Within DFT (PBEsol), a (1 0 0)-oriented monoclinic Sc₅GeSe₅ surface (C2/m) (11.4 Å thin film) is found to have a γ_surf of 1.35 J/m2.